Compound & Space group & Case & Theory & Remark & Result \\
\hline
SiH adsorbed on Si/Ti-terminated Ti₅Si₃(0001) & - & 1.44 nm² cell & RPBE//rev-vdW-DF2 & not checked against measurements; the program warned about an electronic state & E_f per adsorbate at 0.7 nm⁻² (average, referenced to SiH₄(g) and H₂(g)) -0.44 eV; E_f per adsorbate at 4.2 nm⁻² (average, referenced to SiH₄(g) and H₂(g)) -0.44 eV; E_f per adsorbate at 13.9 nm⁻² (average, referenced to SiH₄(g) and H₂(g)) -0.03 eV \\
added oxygen atom in amorphous ZrB₂ & - & mean over cells, at the most stable site & DFT (r2SCAN) & a most stable site has a host atom moved to another place, and a lower one may have been missed; a learned potential made the glass & distance from O to the nearest host atom 2.11 Å; Nc of O 4.3 \\
Nb4N3 & I4/mmm & interstitial O, O takes a site of N and pushes that atom out, under 1 bar of O2, if no compound forms & RPBE on rescaled r²SCAN geometries & not checked against measurements; the lowest interstitial has a host atom off its site, which may take a high barrier to reach; in the undisturbed crystal it would dissolve less, bind to vacancies more strongly and perhaps move faster; beyond the dilute limit, so only a formal value & log10 of the oxygen solubility (atoms per host atom) at 100 °C 22.2; log10 of the oxygen solubility (atoms per host atom) at 400 °C 10.4; log10 of the oxygen solubility (atoms per host atom) at 800 °C 4.9 \\
step with initial state cyclo[C(CHC)CH(O)CHCCH]* and final state CHCCHCH(O)CCHC* on Rh (100) & - & - & rev-vdW-DF2 & this method missed its lab check & activation barrier relative to the adsorbed reactant 0.77 eV \\
reaction Al(CH3)3* → Al(CH3)2* + CH3* on Al-terminated RuAl(100) precovered with 2.5 (EtCp) per nm² & - & 1.61 nm² cell & harmonic transition-state theory on r²SCAN+rVV10//rev-vdW-DF2 & the same calculation in rev-vdW-DF2 missed its lab check on clean surfaces' barriers; the barrier may be far too high, as the path may not begin at the reactant's lowest pose; the saddle has no imaginary mode on a rigid slab; the layer rearranges into a higher form than its reference, and a lower one may exist; the search may have missed a lower arrangement of the layer; any barrier to entering the layer is left out & log10 γ (reaction probability per gas-phase collision with the surface, no blocking by the layer, 300 °C) -8.1 \\
corundum (aluminum(III) oxide) & - & technetium replacing aluminum, charge +2, spin 1, about C1 symmetry, nucleus: O with 1 Tc at 1.87 Å and 3 Al at 1.91 to 2.11 Å, 1.87 Å from the atom with the most spin & PBEsol on HSE06 geometries & - & Fermi contact hyperfine coupling a_iso of ¹⁷O 0.34 MHz; ¹⁷O dipolar hyperfine coupling T (A∥ = a_iso + 2T) -7.16 MHz; Voronoi atomic spin population ρ 0.099 electrons \\
amorphous phase of In-Ga-Zn-O with 1:4:1 cation stoichiometry & - & Ga atom (bonded to 4 O; 3.74 Å from the defect) at an O vacancy holding one H (charge -1; as H on metal; the missing O was bonded to 1 In and 3 Ga; nearest metals Ga at 1.8 Å, Ga at 2.0 Å, In at 2.5 Å, Ga at 2.5 Å and Ga at 3.1 Å) & LAK on r²SCAN geometries & such values missed their lab check; a learned potential made the glass; metals trap two of the electrons, and in HSE06 such forms are almost never as stable as charge +1 & ⁷¹Ga quadrupole coupling C_Q (eQV_zz/h) 23.5 MHz \\
SiH₂F(ads) → SiH₂(ads) + F(ads) on NiSi(010) (Ni/Si termination, b < a < c) & - & - & rev-vdW-DF2 & not checked against measurements; a bond is so stretched that an adsorbate may be little more than its pieces & ΔEr (each adsorbed species calculated separately) -0.56 eV \\
gas-phase abstraction pathway from Si(CH₃)₄ + CF₃ to Si(CH₂)(CH₃)₃ + CHF₃ & - & - & transition-state theory with Eckart tunneling on PBE0-D3(BJ)//ωB97X-D3(BJ) & - & common logarithm of the high-pressure limiting rate coefficient in cm³ molecule⁻¹ s⁻¹ at 100 °C -16.0; common logarithm of the high-pressure limiting rate coefficient in cm³ molecule⁻¹ s⁻¹ at 200 °C -15.5; common logarithm of the high-pressure limiting rate coefficient in cm³ molecule⁻¹ s⁻¹ at 300 °C -15.1; common logarithm of the high-pressure limiting rate coefficient in cm³ molecule⁻¹ s⁻¹ at 400 °C -14.8 \\
GaN (wurtzite), Mg content 16.7% and Ta content 8.33% of cation sites & - & stress-free, one quasi-random Ga36Mg8Ta4N48 cell, uniform polarization reversal through the layered hexagonal structure & DFT (r2SCAN) & the same calculation in r2SCAN+rVV10 missed its lab check; real films switch at far lower fields & intrinsic coercive field from max. dE/dP along the path, forward switching 33.5 MV/cm; homogeneous-switching coercive field from the path's steepest slope, backward 31.7 MV/cm \\
zincblende SiGe & F4̄3m & tin replacing germanium neighboring a silicon-site vacancy, an ordered alloy, in its lowest form at each charge & hybrid DFT (HSE06) & not checked against measurements & relaxation volume ΔV_rel of the -1 charge state, Fermi energy at the valence band edge -11.7 Å³; relaxation volume in charge state -1 with the Fermi level at the conduction band minimum -8.9 Å³; (dE_f/dε_∥)_min over orientations, (001) biaxial strain, tension positive, q = -1, EF = E_VBM 39 meV/%; maximum dE_f/dε over defect orientations for biaxial tensile strain in the (001) plane, q = -1, EF at the VBM 101 meV/%; strain sensitivity of the defect formation energy under [110] uniaxial tensile stress, signed minimum over orientations (q = -1, Fermi level at VBM) -56 meV/%; max ∂E_form/∂ε for [110] uniaxial stress, tension positive, maximum taken over orientations, charge state q = -1, εF = VBM 109 meV/% \\
amorphous phase of In-Ga-Zn-O with 2:1:3 cation stoichiometry & - & Zn atom (bonded to 4 O; 3.08 Å from the defect) at interstitial H (charge -1; as a hydroxyl; nearest metals Ga at 2.3 Å, Zn at 2.6 Å, Ga at 2.6 Å, In at 2.8 Å and In at 2.8 Å) & HSE06 on r²SCAN geometries & such values missed their lab check; a learned potential made the glass; metals trap two of the electrons, and in HSE06 such forms are almost never as stable as charge +1; includes a lasting rearrangement of the glass; the sign means little, as η is near 1 & C_Q (e²qQ/h) of ⁶⁷Zn -17.0 MHz \\
gas-phase conversion of BCl₃ to BCl₂NHC(CH₃)₃ via protonolysis by (CH₃)₃CNH₂ with release of HCl & - & - & CCSD(T)//ωB97X-D3(BJ) & the same calculation in ωB97M-V missed its lab check on activation energies & ΔH‡(298 K) relative to separated reactants on the singlet surface 5.9 kJ/mol \\
W_5/m-WO₃(001) (clean surface) & - & unreacted with the surface & DFT-PBEsol & the same calculation in r2SCAN+rVV10 missed its lab check; an atom lies within the surface; may include a change of the surface itself; the flat form isn't level & total energy difference, heaped or upright configuration minus flat-lying configuration -1.82 eV \\
monolayer of MoS2, then modified (S replaced by Cl: 1.4 per nm²) & - & recoil ejection of MoCl from the surface, kick along the outward normal to the group MoCl as a whole with ligands that it shared with its neighbours, which has 5 Mo-S and 2 Cl-Mo bonds to the surface and whose Mo lies 1.77 Å below the highest atom, 1.40 nm² cell at 0 K & RPBE on r²SCAN geometries & not checked against measurements & ΔE for removal of neutral MoCl to infinity (all atoms frozen) 9.71 eV \\
a Ga dangling bond (backed by three As) with Mg in place of the Ga near the interface of Al2O3 on In0.5Ga0.5As(110) & - & 0.8 Å into the In0.5Ga0.5As from interface 2, the lower (110) face of In0.5Ga0.5As against Al2O3 & DFT (r2SCAN) & one site in one model; not checked against measurements & passivation reaction energy (negative if exothermic) exchanging atoms with hcp Mg and α-Ga (Fermi level at mid-gap of In0.5Ga0.5As) -0.46 eV \\